Computed values

| compound | space group | system | functional | remark | result |
|---|---|---|---|---|---|
| B2 NiMn | Pm-3m | -2% uniaxial strain along [001] | DFT-HSE06 | - | DOS within ~0.2 eV of EF 0.132 states/eV per atom; spin polarisation near the Fermi level 100 %; largest on-site spin moment 4.067 Bohr magnetons; axial stress under uniaxial loading (tensile positive) -3.027 GPa |
| Pt4YCa3 | I4/mmm | +0.75% [001] uniaxial strain | DFT-PBEsol | - | DOS within ~0.2 eV of EF 0.312 states/eV per atom; E_strained − E_unstrained 0.298 meV/atom; axial stress under uniaxial loading (tensile positive) 0.665 GPa |
| Ba2AgAuIn | Imm2 | +1.2% uniaxial strain along [010] | vdW-DF2 | doubtful: it relaxed to a cell whose proportions differ from the given one's by over 8% | DOS within ~0.2 eV of EF 0.778 states/eV per atom; E_strained − E_unstrained 0.400 meV/atom; axial stress under uniaxial loading (tensile positive) 0.315 GPa |
| Ga2AuAgLa | P4/nmm | lattice parameters set to LaRhAuGa2 values | WC | - | DOS within ~0.2 eV of EF 0.603 states/eV per atom |